Task: estimate the r2SCAN on PBEsol geometries result for random vacancies on the La sublattice of Al2La (Fd-3m, cubic) (5.9 per 100 lattice sites, or 18% of the La sites).
Answer: density of states at the Fermi level 0.48 states/(eV atom)

Task: estimate the RPBE + harmonic transition-state theory on rescaled rev-vdW-DF2 geometries and vibrations result for silicon in-diffusion at Nb(110) (1.6 Si atoms/nm², from its most stable site on the surface to that 2.15 to 4.3 Å deep) (remark: not checked against measurements; a lower route may have been missed; the saddle leads to a state with a displaced host atom).
Answer: decimal logarithm of the rate constant k in reciprocal seconds at 200 °C -23.4, decimal logarithm of the rate constant k in reciprocal seconds at 300 °C -17.1 and decimal logarithm of the rate constant k in reciprocal seconds at 400 °C -12.8

Task: estimate the LAK with a full core hole on r2SCAN geometries result for an O atom (neighbours In at 2.01 Å (which has 5 O), In at 2.04 Å (5 O), In at 2.22 Å (6 O)) in amorphous ternary oxide containing indium and gallium in a mole ratio of 1 to 1 (defect-free, quenched sample 7, 1 eV broadening, energy scale calibrated to ZnO's measured peak) (remark: such values missed their lab check; a learned potential made the glass).
Answer: oxygen K-edge XAS onset (0.25 Mb cross-section threshold) 530.77 eV, O K-edge XAS intensity-weighted average energy (IWAE, 528–548 eV) 538.52 eV, energy of the 1st of 3 peaks in the oxygen K-edge X-ray absorption spectrum 532.4 eV, O K-edge XAS peak position (peak 2 of 3) 538.6 eV and O K-edge photoabsorption peak location (no. 3 of 3) 544.5 eV

Task: estimate the HSE06 on r2SCAN geometries result for an H atom (neighbours Ga at 1.62 Å (which has 3 O), Zn at 1.89 Å (3 O); nearest O at 2.74 and 2.78 Å) at an O vacancy holding one H (charge +1; as H on metal; the missing O was bonded to 2 Ga and 1 Zn; nearest metals Ga at 1.7 Å, Zn at 2.0 Å, Ga at 2.9 Å, Zn at 3.1 Å and Ga at 3.4 Å) in amorphous Ga-Zn oxide (Ga:Zn = 1:5) (remark: such values missed their lab check, which had only other elements; a learned potential made the glass).
Answer: C_Q (e²qQ/h) of ²H 0.063 MHz and EFG asymmetry parameter η 0.34

Q: What does r2SCAN ΔSCF on r2SCAN+rVV10 geometries give for a surface N atom (bonded to 3 Ga, and to Mo of the adsorbate; 0.1 Å above the adsorbate-free surface's top heavy atom) beside intact adsorbed MoF6 on bare GaN(10-10) (coverage 1.01 per nm²) (remark: its lab check passed, but had no case like this; less sure, as electrons probably drifted into a level that the hole pulls down)?
A: The E_B(N 1s) (adsorbate-free surface E_vac = 0, calibrated to one experimental line) is 402.71 eV, the N 1s binding energy shift relative to the substrate peak is 0.92 eV and the core-hole screening contribution to the N 1s BE shift relative to the substrate signal is -0.01 eV.

Task: estimate the DFT-PBEsol result for Hf0.5Zr0.5O2:(Mg,Ta) in the polar Pca2₁ phase, on 3.12% and 6.25% of cation sites respectively (stress-free, one quasi-random Zr15Hf14Ta2MgO64 cell) (remark: not checked against measurements).
Answer: direction-averaged optical permittivity 5.35

Q: What does HSE06 on r2SCAN+rVV10 geometries give for Mg-Hf co-doped wurtzite GaN with 16.7% Mg and 16.7% Hf on the cation sites ((0001) film at 0% biaxial strain, one quasi-random Ga32Mg8Hf8N48 cell, uniform polarization reversal through the layered hexagonal structure)?
A: The calculated bandgap (at the transition state) is 2.73 eV.

Task: estimate the r2SCAN+rVV10 result for the band of the rock of CH3 bonded to Si (mixed with the antisymmetric Si-C stretch of CH3 bonded to Si; the 2nd highest in wavenumber of 3 such; 2 modes per cell) at the reacting site after the step O-H* + SiMe3(NMe2) → O-SiMe3* + HNMe2 on α-quartz SiO2(0001) with 9.7 geminal SiOH/nm² (1.4 nm² cell) (remark: not checked against measurements; the product may have lower forms).
Answer: integrated IR absorption intensity per cell, polarised along the surface normal 5.7 km/mol

Task: estimate the PBEsol ΔSCF on r2SCAN+rVV10 geometries result for a surface Si atom (bonded to Si, and to 3 O of the adsorbate; 2.8 Å below the adsorbate-free surface's top heavy atom) beside reacted RuO4 (split into HORu (with H from the slab, on C) and 3 × O (on Si)) on (111)-oriented silicon with its outermost atoms capped 1:1 by CH3 (coverage 0.87 per nm²) (remark: its lab check passed, but had no case like this; other products may be lower).
Answer: E_B(Si 2p3/2) (adsorbate-free surface E_vac = 0, calibrated to one experimental line) 105.02 eV and Si 2p3/2 binding energy shift relative to the substrate peak 1.82 eV

Q: What does r2SCAN on r2SCAN+rVV10 geometries give for the adsorbed product of the step O-H* + Hf(NEtMe)4 → O-Hf(NEtMe)3* + HNEtMe on hydroxylated w-ZnO(10-10), 3.0 OH_t + 3.0 OH_b + 3.0 H2O per nm² (coverage 0.75 per nm²) (remark: the product may have lower forms)?
A: The E_vac(with adsorbate) − E_vac(without adsorbate) is 0.10 eV.

Q: What does CCSD(T)//ωB97X-D3(BJ) give for the gas-phase dissociative electron attachment e⁻ + VCl3(NHMe) → VCl2(NHMe) + Cl⁻ (remark: not checked against measurements; some of this molecule's thresholds have a large triples correction)?
A: The thermodynamic energy threshold E_thr at 0 K is 0.08 eV.

Task: estimate the DFT (r2SCAN) result for an O atom (bonded to 1 In, 2 Ga and 1 Zn; 2.96 Å from the defect) at an O vacancy with one H 3.3 Å away (charge -1; as H on metal; the missing O was bonded to 2 Ga and 1 Zn; the metals nearest to the vacant site are In at 1.5 Å, Ga at 1.8 Å, Zn at 2.1 Å, In at 3.2 Å and Ga at 3.3 Å) in a-InGaZnO (In:Ga:Zn = 1:2:1) (remark: such values missed their lab check; a learned potential made the glass; metals trap two of the electrons, and in HSE06 such forms are almost never as stable as charge +1).
Answer: nuclear quadrupole coupling constant C_Q of ¹⁷O 1.55 MHz and EFG asymmetry parameter η 0.56